DFT results

A neutral indium vacancy in InGaO3 in No. 194 (cell size N_atoms = 30) was studied in GGA-PBE, where its calculated maximum gap around the Fermi energy equals 1.372 eV and its calculated E_gap (HOMO-LUMO) equals 0.000 eV. As measured, undoped InGaO3 (β-Ga2O3 type, C2/m) has a band gap of 3.3 eV (approximate).
Antimony incorporated on the tin sublattice in ZrSnSSe3 in No. 156 (substituted fraction x = 1/4) was studied in LAK, where its calculated maximum gap around the Fermi energy equals 0.205 eV and its calculated E_gap (HOMO-LUMO) equals 0.000 eV.
CsGaS2-mC16 was studied in rSCAN, where its calculated maximum gap around the Fermi energy equals 3.474 eV and its calculated E_gap (HOMO-LUMO) equals 3.474 eV.
Within GGA-PBEsol, phosphorus incorporated on the carbon sublattice in Al2CO in No. 187 (substituted fraction x = 1/8) (remark: doubtful: the cell isn't fully relaxed) is found to have a calculated maximum gap around the Fermi energy of 0.839 eV and a calculated E_gap (HOMO-LUMO) of 0.000 eV.